Simulation summary

Q: What does transition-state theory on optB88-vdW//r2SCAN+rVV10 give for the reaction [C5H12O2Si]H* + RuO4 → [C5H12O2Si]ORuO2(OH)* at a full inhibitor layer of trimethoxy(propyl)silane (bound by Si(nPr)(OMe)3 + H* → SiC5H13O2* + CH4O; 2.8 per nm²) on amorphous SiO₂ with 4.1 OH/nm² (in-plane cell area 1.45 nm², pressure of the gas 10 Pa) (remark: not checked against measurements; an unconfirmed saddle; one patch of a glass that a learned potential made; the slab has a lower form; with estimated vibrations)?
A: The Arrhenius E_a of the reaction from the adsorbed state at 250 °C is 0.75 eV, the log10 of the forward rate constant from the adsorbed state (s⁻¹) at 250 °C is 5.4, the log10 k_r (reverse reaction, k_r in s⁻¹) at 250 °C is 1.0 and the log10(forward TOF / s⁻¹) at 250 °C, without the back reaction is -2.6.